Crystal & Space group & System & Method & Result \\
\hline
MnPd4 & I4/m & - & DFT (r2SCAN) & density 10.69 g/cm³; energy above competing phases 9 meV/atom; cohesive energy 4.22 eV/atom; states at Fermi level 0.97 per eV per atom \\
Ru4Ga2Al2Si3 & Pcca & - & DFT (r2SCAN) & volume 13.9 Å³ per atom \\
LiSe$_{2}$Ta & No. 160 & temperature: 300, mass of: Li, mass: 1.0 & Boltzmann equation in r2SCAN+rVV10, with Li's mass set to 1 & mean lattice thermal conductivity at 300 K by the Boltzmann equation in r2SCAN, with one element's mass changed 13.19 W/(m K); lattice thermal conductivity in its best direction at 300 K by the Boltzmann equation in r2SCAN, with one element's mass changed 17.46 W/(m K); lattice thermal conductivity in its worst direction at 300 K by the Boltzmann equation in r2SCAN, with one element's mass changed 4.64 W/(m K); ratio of the best direction's lattice thermal conductivity to the worst's at 300 K by the Boltzmann equation in r2SCAN, with one element's mass changed 3.76; mean lattice thermal conductivity with one isotope of each element at 300 K by the Boltzmann equation in r2SCAN, with one element's mass changed 13.89 W/(m K); mean width of the phonons, as a share of their frequency, at 300 K by the Boltzmann equation in r2SCAN, with one element's mass changed 1.89 % \\
alpha-tin monosulfide & - & carriers: electrons & PBEsol, with the gap widened to HSE06's & electronic permittivity with the gap widened to HSE06's 11.7; static permittivity with the gap widened to HSE06's 24.3 \\
Hf$_{15}$O$_{32}$Si & No. 121 & - & DFT (r2SCAN) & volume 11.1 Å³ per atom \\
Be$_{2}$LiPt$_{2}$(001) slab & No. 139 & - & DFT (r2SCAN) & surface energy 0.59 J/m² \\
O$_{3}$PbV & No. 87 & double counting: following, bands: r2scan, kelvin: 600, wavelength: 633 & r2SCAN+DMFT at 600 K with no U on the anions, paramagnetic, at long wavelengths & long-wave refractive index by DMFT 2.76 \\
tetragonal silver indium sulfide & - & temperature: 300 & Boltzmann equation in r2SCAN+rVV10 & mean lattice thermal conductivity at 300 K by the Boltzmann equation in r2SCAN 0.70 W/(m K); lattice thermal conductivity in its worst direction at 300 K by the Boltzmann equation in r2SCAN 0.70 W/(m K); ratio of the best direction's lattice thermal conductivity to the worst's at 300 K by the Boltzmann equation in r2SCAN 1.01; mean width of the phonons, as a share of their frequency, at 300 K by the Boltzmann equation in r2SCAN 3.58 %; share of the lattice thermal conductivity that is tunnelling between modes at 300 K by the Boltzmann equation in r2SCAN 16.87 % \\